Computed values

DFT-PBEsol run on Mo3Sn (P4/mmm), on the lattice of Ta3Sn finished: basal-plane ρλ = 7.388 10⁻¹⁶ Ω m², c-axis resistivity–mean free path product = 9.009 10⁻¹⁶ Ω m²
DFT-r2SCAN run on HfZr2 (I4/mmm) finished: basal-plane ρλ = 6.595 10⁻¹⁶ Ω m², c-axis resistivity–mean free path product = 9.253 10⁻¹⁶ Ω m²
DFT-r2SCAN run on NiTiV (I4mm), with the lattice vectors of TiNbNi finished: basal-plane ρλ = 13.51 10⁻¹⁶ Ω m², c-axis resistivity–mean free path product = 18.68 10⁻¹⁶ Ω m²
DFT-r2SCAN run on AlHfSc2 (P4/mmm) finished: basal-plane ρλ = 11.65 10⁻¹⁶ Ω m², c-axis resistivity–mean free path product = 20.42 10⁻¹⁶ Ω m²
DFT-r2SCAN run on AuNiSrZn (R3m) finished: basal-plane ρλ = 11.11 10⁻¹⁶ Ω m², c-axis resistivity–mean free path product = 37.14 10⁻¹⁶ Ω m²
DFT-r2SCAN run on lithium peroxide (P42/mmc), with the lattice vectors of AgO finished: basal-plane ρλ = 13.13 10⁻¹⁶ Ω m², c-axis resistivity–mean free path product = 5.689 10⁻¹⁶ Ω m²
DFT-r2SCAN run on InMgNi2 (P4/mmm) finished: basal-plane ρλ = 8.326 10⁻¹⁶ Ω m², c-axis resistivity–mean free path product = 7.846 10⁻¹⁶ Ω m², E − E(Fm-3m) = 20.35 meV/atom
DFT-r2SCAN run on CuLa2Pd (P4/mmm) finished: basal-plane ρλ = 10.87 10⁻¹⁶ Ω m², c-axis resistivity–mean free path product = 12.73 10⁻¹⁶ Ω m²
BEEF-vdW run on anti-NiAs-type niobium mononitride, +1.6% uniaxial deformation along [0001] finished: basal-plane ρλ = 29.84 10⁻¹⁶ Ω m², c-axis resistivity–mean free path product = 20.64 10⁻¹⁶ Ω m², strain-induced change in total energy = 4.398 meV/atom, uniaxial stress (tension positive) = 8.584 GPa
DFT-r2SCAN run on ruthenium aluminide (I41/amd) finished: basal-plane ρλ = 7.630 10⁻¹⁶ Ω m², c-axis resistivity–mean free path product = 14.24 10⁻¹⁶ Ω m²
DFT-PBEsol run on PRu2Zn (P4/mmm) finished: basal-plane ρλ = 7.219 10⁻¹⁶ Ω m², c-axis resistivity–mean free path product = 9.310 10⁻¹⁶ Ω m²
DFT-r2SCAN run on CuRh2 (I4/mmm) finished: basal-plane ρλ = 5.291 10⁻¹⁶ Ω m², c-axis resistivity–mean free path product = 5.404 10⁻¹⁶ Ω m²
DFT-PBEsol run on Cu2Ir3La (P6/mmm) finished: basal-plane ρλ = 15.83 10⁻¹⁶ Ω m², c-axis resistivity–mean free path product = 12.01 10⁻¹⁶ Ω m², ν_VRH = 0.317, longitudinal acoustic velocity (polycrystalline average) = 4.704 km/s, speed of sound (shear waves, polycrystal) = 2.433 km/s, θ_D^el = 319.4 K
r2SCAN+D3(BJ)-ATM run on NbRuSi (I4mm) finished: basal-plane ρλ = 10.17 10⁻¹⁶ Ω m², c-axis resistivity–mean free path product = 14.30 10⁻¹⁶ Ω m²
MS0 run on gold, -0.75% uniaxial deformation along [111] finished: basal-plane ρλ = 8.211 10⁻¹⁶ Ω m², c-axis resistivity–mean free path product = 8.313 10⁻¹⁶ Ω m², strain-induced change in total energy = 0.317 meV/atom, uniaxial stress (tension positive) = -0.725 GPa
DFT-PBEsol run on BaCa (P63/mmc), with the lattice vectors of BaSr finished: basal-plane ρλ = 32.68 10⁻¹⁶ Ω m², c-axis resistivity–mean free path product = 29.22 10⁻¹⁶ Ω m²
DFT-r2SCAN run on CuNbNiTa (P4mm) finished: basal-plane ρλ = 12.29 10⁻¹⁶ Ω m², c-axis resistivity–mean free path product = 27.73 10⁻¹⁶ Ω m²
DFT-PBEsol run on AgWZr (P4/nmm) finished: basal-plane ρλ = 12.18 10⁻¹⁶ Ω m², c-axis resistivity–mean free path product = 15.10 10⁻¹⁶ Ω m², ν_VRH = 0.363, longitudinal acoustic velocity (polycrystalline average) = 4.373 km/s, speed of sound (shear waves, polycrystal) = 2.029 km/s, θ_D^el = 260.4 K
DFT-r2SCAN run on CLu2 (P-3m1) finished: basal-plane ρλ = 20.34 10⁻¹⁶ Ω m², c-axis resistivity–mean free path product = 44.96 10⁻¹⁶ Ω m²
DFT-r2SCAN run on MoRu2Ag (P4/mmm) finished: basal-plane ρλ = 4.475 10⁻¹⁶ Ω m², c-axis resistivity–mean free path product = 10.66 10⁻¹⁶ Ω m²
DFT-r2SCAN run on RuY (P63/mmc) finished: basal-plane ρλ = 41.58 10⁻¹⁶ Ω m², c-axis resistivity–mean free path product = 6.535 10⁻¹⁶ Ω m²
DFT-r2SCAN run on AsLaPt (P-6m2) finished: basal-plane ρλ = 40.02 10⁻¹⁶ Ω m², c-axis resistivity–mean free path product = 33.40 10⁻¹⁶ Ω m²
DFT-PBEsol run on TaZn3 (P-6m2) finished: basal-plane ρλ = 7.981 10⁻¹⁶ Ω m², ν_VRH = 0.352, longitudinal acoustic velocity (polycrystalline average) = 4.130 km/s, speed of sound (shear waves, polycrystal) = 1.974 km/s, θ_D^el = 266.9 K
DFT-r2SCAN run on GaInSn2 (P4/mmm) finished: basal-plane ρλ = 7.333 10⁻¹⁶ Ω m², c-axis resistivity–mean free path product = 8.619 10⁻¹⁶ Ω m²